First-principles data

- Li2U3V2O15 (I41/amd): r2SCAN shifted to the HSE06 gap+SOC zero-frequency electronic refractive index 1.94, electronic contribution to the dielectric constant 3.77, n(589 nm) 2.00, birefringence Δn at long wavelengths 0.082, birefringence value (Δn) at λ = 589 nm 0.093, Abbe no. 24
- Cs3Hg2CdF9 (P-3m1): HSE06 calculated minimum direct energy gap 3.58 eV, calculated band gap with SOC 3.10 eV, calculated smallest direct gap including spin–orbit coupling (SOC) 3.47 eV
- Y2CoIr3Ga4 (P-4m2): r2SCAN logarithmic derivative of the magnetic moment with respect to volume 8.65, B 141 GPa
- Zr5Ge2 (C2/c): r2SCAN nearest-neighbour Zr–Ge distance 2.72 angstrom
- CuMg3O4 (Pm-3m): HSE06 magnitude of the largest Cu magnetic moment within atomic spheres 0.75 μB
- GdAt3 (R-3): HSE06 calculated bandgap 3.1 eV
- Mg3BiN (C2/m): r2SCAN Bi 6s partial density of states at the Fermi level per eV per Bi atom 0.022, Bi 6p partial density of states at the Fermi level per eV per Bi atom 0.26, N 2p partial density of states at the Fermi level per eV per N atom 0.050
- MgRuGa (Amm2): r2SCAN G-modulus 71.6 GPa, Young modulus 182 GPa, lateral contraction ratio ν 0.27, mass per unit volume 7.31 g/cm3, B 134 GPa, universal anisotropy factor AU 0.44
- Fe3Co (Cmcm): r2SCAN average partial charge on iron by Bader partitioning 0.09 e, average partial charge on cobalt by Bader partitioning -0.26 e
- CuP3O9 (P2_12_12_1): r2SCAN energy above the ground-state hull 31 meV/atom, energy of cohesion 4.96 eV/atom, mass per unit volume 3.27 g/cm3
- HfNi2ZnSb2 (I-42d): r2SCAN average QTAIM atomic volume of Hf 14.5 Å^3, average QTAIM atomic volume of Ni 14.8 Å^3, average QTAIM atomic volume of Zn 13.9 Å^3, average QTAIM atomic volume of Sb 25.1 Å^3
- NiRhRuO6 (P-31c): r2SCAN+U density of states effective mass for electrons 4.8 m_0, effective density of states in the conduction band at 300 K 2.6e+20 cm^-3, ΔE to next CB (same spin) 0.00 eV, effective mass of a hole (m*h) 5.8 m_0, mh* (DOS) 15 m_0, effective valence band density of states (300 K) 1.4e+21 cm^-3
- Cs2LiV3F12 (R-3): r2SCAN+U calculated minimum direct energy gap 1.74 eV
- Sc2RuInC (P4/mmm): r2SCAN ρλ along the worst axis 14.0 ×10⁻¹⁶ Ω m²
- Nb2Rh3Zn (P4/mmm): r2SCAN imaginary dielectric function ε2 (interband only) at 0.5 eV 58, imaginary dielectric function ε2 (interband only) at 0.75 eV 37, imaginary dielectric function ε2 (interband only) at 1 eV 31, imaginary dielectric function ε2 (interband only) at 1.25 eV 21, imaginary dielectric function ε2 (interband only) at 1.5 eV 22, imaginary dielectric function ε2 (interband only) at 2 eV 30
- LiYNiGe (F-43m): HSE06 calculated minimum direct energy gap 1.19 eV, calculated band gap with SOC 0.75 eV
- KMnCmWO6 (P2_1): r2SCAN+U volume 13 Å^3/atom
- TaNiB (Cmcm): r2SCAN CIELAB lightness 78, CIELAB a* 0.00, CIE b* 1, colour coordinate C* (CIELAB) 1
- Ca2Ga3Al4Ge (P-4m2): r2SCAN nearest-neighbour Ga–Al distance 2.48 angstrom, nearest-neighbour Al–Ge distance 2.58 angstrom, nearest-neighbour Ca–Al distance 3.33 angstrom
- Cs3Al2F9 (P6_3/mmc): r2SCAN E_form -3.6 eV/atom
- AgPdBr4 (C2/c): r2SCAN+rVV10 mh* (DOS) 1.6 m_0, effective valence band density of states (300 K) 5.3e+19 cm^-3, separation of the two highest valence bands in the VBM spin channel 0.04 eV
- ScMgPdAu (F-43m): r2SCAN G-modulus 36.4 GPa, Young modulus 98.2 GPa, lateral contraction ratio ν 0.35, mass per unit volume 8.79 g/cm3, B 109 GPa, universal anisotropy factor AU 0.55
- Sr2USe4 (Pbam): r2SCAN+rVV10 separation of the two highest valence bands in the VBM spin channel 0.28 eV
- Ni2RhGe (P4/mmm): r2SCAN m(Ni) 0.48 μB, m(Rh) 0.16 μB